SG4 gives SnPbMg2Se2Te2 (P3m1) (1 + 1 superlattice) a hole mass (harmonic mean over directions) of 0.565 m_e. r²SCAN predicts that Sr4SbBiO (I4mm, tetragonal) has a hole mass (harmonic mean over directions) of 0.288 m_e. r²SCAN predicts that GaAuS2 (I-42d, tetragonal) has a hole mass (harmonic mean over directions) of 0.194 m_e. GFN1-xTB (tight binding) gives B2AsP (Pmc2_1, orthorhombic) a hole mass (harmonic mean over directions) of 0.277 m_e. HLE17 gives SrCaGe2O6 (P4/mmm) (1 + 1 superlattice) (remark: doubtful) a hole mass (harmonic mean over directions) of 1.106 m_e. r²SCAN gives ordered AlSe0.5S0.5 (Cmme, orthorhombic) (2/2 SL) a hole mass (harmonic mean over directions) of 0.258 m_e. r²SCAN gives ordered K0.5Na0.5InAs (P2_1/m, monoclinic) (2/2 SL) (remark: doubtful) a hole mass (harmonic mean over directions) of 0.838 m_e. r2SCAN+D3(BJ) predicts that AlSbGa2Se4Te2 (R3m) (1 + 1 superlattice) (remark: doubtful: the gap is so narrow that the bands may be inverted) has a hole mass (harmonic mean over directions) of 0.848 m_e. r2SCAN+D3(BJ) gives KCsCAs2 (C2/m, monoclinic) (4/4 SL) (remark: doubtful) a hole mass (harmonic mean over directions) of 1.148 m_e. r²SCAN predicts that ordered Mg0.25Cd0.25Zn0.25Hg0.25Se (Pmm2, orthorhombic) (1/1 SL) has a hole mass (harmonic mean over directions) of 0.289 m_e. r²SCAN predicts that YLuNb2O8 (C2) (1 + 1 superlattice) has a hole mass (harmonic mean over directions) of 1.813 m_e. PBEsol predicts that tetragonal lanthanum vanadate (remark: doubtful) has a hole mass (harmonic mean over directions) of 1.481 m_e. WC gives Na2SrSeS (P3m1) (1 + 1 superlattice) a hole mass (harmonic mean over directions) of 0.806 m_e. HSE06+D3 gives 4H-SnSe2 (P63mc) a hole mass (harmonic mean over directions) of 0.445 m_e. MS0 gives BiSbNb2O8 (Cm) (1 + 1 superlattice) (remark: doubtful) a hole mass (harmonic mean over directions) of 2.590 m_e. PBEsol predicts that TiGeO4 (I4_1/a, tetragonal) (remark: doubtful) has a hole mass (harmonic mean over directions) of 2.672 m_e. PBEsol+U predicts that ordered ZnSe0.25Te0.75 (R3m, rhombohedral) has a hole mass (harmonic mean over directions) of 0.195 m_e. r²SCAN predicts that ordered CuAl0.5Ga0.5Te2 (I-4, tetragonal) (1/1 SL) has a hole mass (harmonic mean over directions) of 0.247 m_e. OFR2 gives calcium peroxide (CaO2) (I4/mmm, tetragonal) (remark: doubtful) a hole mass (harmonic mean over directions) of 1.923 m_e. optB88-vdW gives LiNbO3-type ZnSnO3 (R3c) (remark: doubtful) a hole mass (harmonic mean over directions) of 2.677 m_e. r²SCAN predicts that GaAlTe3 (Pmm2, orthorhombic) (2/2 SL) has a hole mass (harmonic mean over directions) of 0.402 m_e and a median energy of the optical transitions of 4.832 eV. GLLB-SC gives ordered Mg0.5Zn0.25Cd0.25S0.25Se0.75 (Cm, monoclinic) (1/1 SL) a hole mass (harmonic mean over directions) of 0.467 m_e. HSE06 gives RbKCu2C4 (Pmmm) (2 + 2 superlattice) a hole mass (harmonic mean over directions) of 1.404 m_e and a median energy of the optical transitions of 7.119 eV. PBEsol gives CuCaBaLiO4 (Pmmm, orthorhombic) (1/1 SL) a hole mass (harmonic mean over directions) of 0.976 m_e.